Q: What does rev-vdW-DF2 give for PdSnS4 (space group C2/m)?
A: The wavenumber of the lowest-lying optical phonon at the Brillouin zone centre (negative if imaginary) is 106.0 1/cm.

Task: estimate the PET-OMAD-S (machine-learned potential) result for trigonal Hf2TiPt9 (space group P-3m1, trigonal) (-2.25% equibiaxial strain in (0001)).
Answer: wavenumber of the lowest-lying optical phonon at the Brillouin zone centre (negative if imaginary) 79.81 1/cm

Task: estimate the rVV10 result for VIr3 (space group Pm-3m).
Answer: wavenumber of the lowest-lying optical phonon at the Brillouin zone centre (negative if imaginary) 116.5 1/cm

Q: What does HSE06 give for PtCu2Zn3 (space group P4/mmm)?
A: The wavenumber of the lowest-lying optical phonon at the Brillouin zone centre (negative if imaginary) is 80.47 1/cm.